Calculated properties

crystal; system; theory; remark; result
amorphous In-Zn oxide (In:Zn = 5:1); In atom (bonded to 6 O at 2.02 to 2.62 Å), defect-free, quenched sample 3; HSE06 on r²SCAN geometries; "such values missed their lab check, which had only other elements; a learned potential made the glass"; quadrupole coupling C_Q of ¹¹⁵In -358 MHz
amorphous In-Ga oxide (In:Ga = 3:1); "In atom (with a share of the trapped electrons; neighbours O at 2.10, 2.13, 2.17 and 2.20 Å; nearest metal Ga at 3.12 Å; 1.85 Å from the defect) at an O vacancy (charge 0; the missing O was bonded to 4 In; nearest metals In at 1.8 Å, In at 2.0 Å, In at 2.4 Å, In at 2.6 Å and In at 3.3 Å)"; HSE06 on r²SCAN geometries; "such values missed their lab check, which had only other elements; a learned potential made the glass; it may ionize in a larger cell; the sign means little, as η is near 1"; "quadrupole coupling C_Q of ¹¹⁵In 258 MHz; field-gradient asymmetry η 0.87"
amorphous indium zinc oxide with an atomic In:Zn ratio of 2:1; "In atom (bonded to 5 O; 3.96 Å from the defect) at interstitial H (charge +1; as a hydroxyl; nearest metals Zn at 2.4 Å, In at 2.6 Å, In at 2.8 Å, In at 2.8 Å and In at 3.4 Å)"; LAK on r²SCAN geometries; "such values missed their lab check, which had only other elements; a learned potential made the glass; includes a lasting rearrangement of the glass"; quadrupole coupling C_Q of ¹¹⁵In 176 MHz
amorphous indium gallium oxide with an atomic In:Ga ratio of 1:2; "In atom (bonded to 4 O and 1 H; to 5 O without the defect; 1.96 Å from the defect) at an O vacancy holding one H (charge +1; as H on metal; the missing O was bonded to 1 In and 2 Ga; nearest metals Ga at 1.9 Å, In at 2.2 Å, Ga at 2.3 Å, Ga at 3.1 Å and Ga at 3.7 Å)"; LAK on r²SCAN geometries; "such values missed their lab check, which had only other elements; a learned potential made the glass"; quadrupole coupling C_Q of ¹¹⁵In 331 MHz
amorphous indium gallium zinc oxide with an atomic ratio of In:Ga:Zn = 3:2:1; "In atom (bonded to 5 O; 2.59 Å from the defect) at an O vacancy (charge +2; the missing O was bonded to 2 In and 1 Ga; nearest metals Ga at 2.3 Å, In at 2.5 Å, In at 2.6 Å, Zn at 2.9 Å and In at 3.1 Å)"; HSE06 on r²SCAN geometries; "such values missed their lab check, which had only other elements; a learned potential made the glass; the sign means little, as η is near 1"; quadrupole coupling C_Q of ¹¹⁵In -260 MHz